Calculated properties

Q: What does r2SCAN+D3(BJ) give for the (010) facet of Y-Au compound Y₂Au (Pnma) (14.7 Å thick film)?
A: The E_surf is 1.38 J/m2.

Q: What does DFT (r2SCAN) give for HfLaSbO₆ (112̄0) (P312) (5.4 Å thick film)?
A: The E_surf is 1.27 J/m2.

Task: estimate the DFT-PBEsol result for Ga₂InAs₂Sb (I4̄m2).
Answer: average volume per atom 26.4 Å³ per atom

Q: What does DD-PBE0 give for neutral selenium on the sulfur site (SeS) (site 2 of 4) in ordered ZnS₀.₅Se₀.₂₅Te₀.₂₅ (P3m1) (48-atom supercell)?
A: The calculated widest gap in the density of states around EF is 1.365 eV and the calculated energy gap between occupied and unoccupied states is 1.365 eV.

Q: What does hybrid DFT (HSE06) give for the Ag-Al compound AgAl₇ (R3̄m)?
A: The electronic DOS in a window of about ±0.2 eV centered on the Fermi energy is 0.326 states/eV per atom.

Task: estimate the hybrid DFT (HSE06) result for the (100) facet of Ti₄NbN₄ (titanium niobium nitride) (I4/m) (6.7 Å thick film).
Answer: calculated band gap 0.00 eV

Q: What does hybrid DFT (HSE06) give for the (101̄1) facet of Pt-Pd-In compound Pt₂PdIn₄ (R3̄m) (10.8 Å thick film)?
A: The work function Φ is 3.97 eV.

Q: What does SG4 give for the (101̄0) facet of La-Ir-Sn compound LaIrSn (P6̄2m) (12.9 Å thick film)?
A: The electronic DOS in a window of about ±0.2 eV centered on the Fermi energy is 0.751 states/eV per atom.